Computed values

Crystal; Space group; System; Functional; Remark; Result; experiment
β-tridymite SiO2; P63/mmc; +1.2% shear strain between [1-100] and [0001]; LMBJ; doubtful; direction-averaged hole mass m_h (harmonic mean) 1.919 m_0; -
ordered Mg₀.₅Hg₀.₅S₀.₂₅Se₀.₇₅; P3m1; -; DFT-r2SCAN; -; formation enthalpy -0.85 eV per atom; -
Al1 Nb4 Sn1; I422; -; DFT-r2SCAN; -; "mean density of states in a window of roughly ±0.2 eV centred on E_F 0.841 states/eV per atom; G_VRH 65.51 GPa; Hill Young's modulus E_H 172.8 GPa; second-order elastic constant C11 238.7 GPa; second-order elastic constant C12 134.3 GPa; second-order elastic constant C13 110.3 GPa"; -
Al2 As6 Ga1 In3; Cm; +1.2% isotropic strain within the (001) plane; DFT-r2SCAN; -; "direction-averaged hole mass m_h (harmonic mean) 0.137 m_0; median energy of optical excitations 4.078 eV; total energy per atom referenced to zero strain 2.568 meV atom⁻¹; average in-plane normal stress (+ tensile, − compressive) 1.359 GPa"; -
Fe2 O9 Sr3 Zr1; P4/mmm; -; SevenNet-l3i5 (machine-learned potential); -; lowest optical phonon frequency at Γ (imaginary shown as negative) -119.5 cm^-1; -
MnS; P63mc; on the lattice of MgS; LDA+SOC; -; "mean density of states in a window of roughly ±0.2 eV centred on E_F 0.545 states/eV per atom; max. atomic spin moment m_s 4.267 Bohr magnetons; maximum absolute local orbital moment 0.006 Bohr magnetons"; unstrained MnS (wurtzite, P63mc): ordered moment = 5 μB (for Mn)
ordered Hf₀.₅Ti₀.₅Si₀.₅Ge₀.₅; P2₁/m; under biaxial strain of +2.4% in the (001) plane, other dimensions fixed; DFT-r2SCAN; doubtful; total energy per atom referenced to zero strain 19.24 meV atom⁻¹; -
TaSeS; P-3m1; on the lattice of ZrSeS; HSE06+D3(BJ); -; theoretical bandgap 0.00 eV; unstrained TaSeS (phase not stated): band gap = 0 eV (a metal, no gap)
Nb1 S2; R3̄m; -1.2% isotropic strain within the (0001) plane; rVV10; -; volume 20.0 A^3/atom; -
Pt4 Sc5 Si1; P4/mmm; -; PET-OMat-S (machine-learned potential); -; bulk modulus K 124 GPa; -
ordered GaP₀.₅As₀.₅; Cm; -; DFT-HSE06; -; theoretical lowest direct bandgap 2.052 eV; GaP0.5As0.5 (alloy, F-43m): smallest direct gap = 2.04 eV (polycrystal, 1e+17 carriers per cm³, 300 K, electroreflectance)
ordered Hf₁.₅Zr₀.₅C; Pm; [010] axis strained uniaxially by +2%; DFT-r2SCAN; -; "lattice constant a 5.551 angstrom; b 3.357 angstrom; cell parameter along the c axis 5.676 angstrom; ρ 10.79 g/cm3; average nearest-neighbor distance 2.255 angstrom; min. Zr–1NN distance 2.300 angstrom"; -